{"compound": "YFe4Ge2", "space_group": "Pnnm", "system": "(110) surface", "method": "r2SCAN meta-GGA", "surface energy [J/m2]": 1.6}
{"compound": "(105) Ba2Fe2OS2F2 surface", "space_group": "I4/mmm", "method": "r2SCAN meta-GGA", "remark": "may be polar", "surface energy [J/m2]": 0.7}